First-principles data

Crystal  Space group  System  Method  Remark  DFT-RPBE transition state energy for dissociative chemisorption of N2 [eV]
UHf3C4  Cmmm  (100) surface  RPBE  on the UHfC2 side of (100), next to C, Hf and U, at a higher saddle than the lowest, with the bond at 1.86 Å  1.05
Fe8Mn3Si5  No. 221  (110) facet  RPBE  on the MnFe2Si side of (110), next to Fe and Mn, at a higher saddle than the lowest, with the bond at 1.83 Å  0.99
BiSr2Li3  No. 166  (11-20) facet  RPBE  on (11−20), next to Li and Sr, at a higher saddle than the lowest, with the bond at 1.17 Å  0.05
InRh2La2  No. 127  (001) facet  RPBE  on (001), next to In, La and Rh, at a higher saddle than the lowest, with the bond at 2.04 Å  1.6
La4GaTe3  Pm-3m  (100) surface  RPBE  on the La2GaTe side of (100), next to Ga and La, at a higher saddle than the lowest, with the bond at 1.93 Å  0.70
Mo2P  No. 58  (421) facet  RPBE  on (421), next to Mo, at a higher saddle than the lowest, with the bond at 1.20 Å  -0.12